DFT results

[r²SCAN] ordered Zr₀.₇₅Ti₀.₂₅O₂ (P1): ε_inf = 5.15, frequency of the softest optical mode at the Brillouin-zone center = 104 1/cm, ω_max(Γ) with LO–TO splitting = 812 1/cm, mean polar phonon frequency = 263 1/cm